Calculated properties

r2SCAN predicts that substitutional Cl on the Si sublattice at the B20 CoSi(001)/Ru(0001) coincidence interface (interfacial solute density of one atom per 0.96 nm², 5:15 surface cells in coincidence at 11.6°, ruthenium layer strained by 2.5% and -1.4%) (remark: not checked against measurements; an idealized interface, with no sites tried inside the Ru; r2SCAN probably overstates its magnetism; may not be fully relaxed; the host has moments that may be an artifact; the interface was relaxed in a higher electronic state; the conductor would break within itself first) has a free-surface segregation energy from a substitutional site in bulk CoSi (negative if bound), solute on the CoSi fracture surface of -5.33 eV.